At the PBEsol level, an Ag₃In(001) slab (Pmmn) (10.2 Å thin film) shows an electron work function of 4.34 eV.
At the r²SCAN level, a GeLiLuNi(110) slab (F4̄3m) (6.5 Å thin film) shows an electron work function of 2.77 eV.
At the r2SCAN+SOC level, a Ge₆TaTi₂(001) slab (C222) (20.2 Å thin film) shows an electron work function of 4.14 eV.
According to PBEsol, a CoNi₂Ru(112̄0) slab (R3̄m) (6.3 Å thin film) has an electron work function of 4.60 eV.
At the optB88-vdW level, a Cu₄Pd₅W(110) slab (P4/mmm) (3.9 Å thin film) shows an electron work function of 5.07 eV.
According to LDA, the (100) surface of Ag5Se2S (Imm2) (8.8 Å film) (remark: doubtful: the cells may differ in a second way, such as a distortion that only some of them made, so their differences needn't come from the stated change) has an electron work function of 5.48 eV.
At the HSE06 level, a B2 RuV(110) slab (10.5 Å thin film) shows an electron work function of 4.62 eV.
At the optB86b-vdW level, a CaGe₂NiRu(100) slab (I4̄m2) (8.0 Å thin film) shows an electron work function of 4.28 eV.
At the r²SCAN level, a CaGePd(010) slab (P2₁/c) (11.4 Å thin film) shows an electron work function of 3.54 eV.
According to PBEsol, an AuBi₂In₆(110) slab (P2/m) (7.6 Å thin film) has an electron work function of 4.02 eV.
At the PBEsol level, a FePt₃(100) slab (I4/mmm) (3.9 Å thin film) shows an electron work function of 5.38 eV.
At the r2SCAN+rVV10 level, the (11-20) surface of Pt2AgB (R3m) (9.1 Å film) shows an electron work function of 4.92 eV.
According to HISS+SOC, an Al₂Ru₃Ta(110) slab (P4/mmm) (4.3 Å thin film) has an electron work function of 4.71 eV.
At the HSE06 level, a GaSc₃(111) slab (Pm3̄m) (10.0 Å thin film) shows an electron work function of 3.71 eV.
At the r²SCAN level, S-site As (As_S) in a sheet of Hf₂SSe₃ (doped with 12.5% arsenic) (remark: doubtful) shows an electron work function of 6.10 eV.
At the PBEsol level, a GeSi₅Ta₃(001) slab (C2) (13.2 Å thin film) shows an electron work function of 4.29 eV.